Simulation summary

SnTe2 (P21/c) by LDA (remark: doubtful: the gap is so narrow that the bands may be crossed or inverted) => calculated band-gap energy 0.09 eV
cadmium dolomite (MgCdC2O6) by HSE06+BSE => binding energy of the lowest zero-momentum exciton 2.293 eV, photon energy of the first optically allowed exciton resonance 5.362 eV, 589 nm refractive index with excitonic contributions included 1.798
La4AgS7 (C2/m) by PBEsol => average volume per atom 24.1 Å³/atom
Fr2PdH4 (I4/mmm) by HSE06 => density 4.973 g/cm^3, average nearest-neighbor distance 2.105 angstrom, a-axis length 6.522 angstrom, unit-cell edge length c 8.737 angstrom, mean bond length between the Pd site and its 4 nearest neighbours 1.650 angstrom
Co4Ga (I4/m), ε_biax = -3.6% in the (001) plane, all other strains zero by PBEsol => average nearest-neighbor distance 2.352 angstrom, minimum distance from Ga to its nearest neighbors 2.405 angstrom, maximum first-shell Ga–neighbour separation r_max 2.446 angstrom
CrFe2Ni5 (I4/mmm) by SevenNet-0 (machine-learned potential) => C44 88.86 GPa, Poisson's ratio ν_H in the Hill approximation 0.334, longitudinal sound velocity v_l (polycrystalline) 5.241 km/s, polycrystalline shear wave velocity 2.615 km/s, θ_D from the mean sound velocity 391.4 K
BaSrCu2Se2F2 (P4mm) by HSE06 => calculated band-gap energy 2.71 eV
C3Ge12Si (R3m) by vdW-DF2 (remark: doubtful: it includes the strain energy of another functional's geometry) => formation energy from the elements 0.55 eV per atom